TiHfCN [P4/mmm], (110) surface, 8.8 Å thick layer
functional: PET-OMAD-S (machine-learned potential)
surface energy: 1.65 J m-2

Si4C3Ge [Pmn21], (010) surface, 11.5 Å film
functional: LDA
average DOS within approximately ±0.2 eV of the Fermi level: 0.239 states/eV per atom

In7GaP5As3 [P3m1], neutral vacant In site (Va_In) (site 2 of 7), pure-element reservoirs, 48-atom supercell
functional: LDA
remark: doubtful: it includes the strain energy of another functional's geometry
defect formation enthalpy ΔHf: 3.48 eV

Au2Zn2In [P4/mbm], neutral vacant In site (Va_In), pure-element reservoirs, 30-atom supercell
functional: r2SCAN
defect formation enthalpy ΔHf: 0.15 eV

CaLaAgSe3 [P2_1/m], neutral vacant Se site (Va_Se) (next to 1 Ag), pure-element reservoirs, 24-atom supercell
functional: r2SCAN
defect formation enthalpy ΔHf: 3.50 eV

Zr4SnC2Sb [P-6m2]
functional: PET-OMat-S (machine-learned potential)
formation energy per atom: -0.84 eV atom⁻¹

Ru2CoCu [P-6m2], (11-20) surface, 3.9 Å thick layer
functional: HSE06
work function Φ: 4.15 eV

InSbGeTe4, Ni substituting for In in a sheet, 1 in 4
functional: HSE06
remark: doubtful
work function Φ: 4.92 eV